Compound; Symmetry; Case; Method; Result
CsNa2Bi; Pmmn; at 1.5 GPa; HSE06 hybrid DFT; volume 32 Å³/atom
Sr2FeCuO6; #148; on the lattice of Sr2FeAuO6; r2SCAN+SOC; net magnetic moment 0.5 μB/atom
Cs2GeF2Cl4; #139; +1% biaxial strain in the (001) plane; r2SCAN meta-GGA; strain normal to the (001) plane -0.760 %
In2Al4N3Sb3; #156; -; HSE06 hybrid DFT; calculated band gap 0.0 eV
PdCu4As; #216; -; r2SCAN-L; volume 14 Å³/atom
RhRu; #221; -; HSE12; calculated band gap 0.0 eV
half-Heusler MgPtSb; -; -0.5% biaxial strain in the (110) plane; PET-OMat-S (machine-learned potential); volume 21 Å³/atom
BaB2HfO6; #148; -; HSE06 hybrid DFT; calculated band gap 6.6 eV
ZrTiCu; P4/nmm; -; DFT-LDA; density of states within about 0.2 eV of the Fermi level 0.718 states/eV per atom
Ca2LaTaO6; #14; -; TASK; calculated band gap 5.2 eV
LaBiAl2O6; #44; -; DFT (PBEsol); "lowest optical phonon at the zone centre (negative if imaginary) 26.59 cm⁻¹; mean electronic relative permittivity 5.752; long-wavelength refractive index (mean over directions) 2.398"
TaTiW8; #2; -; DFT (PBEsol); volume 16 Å³/atom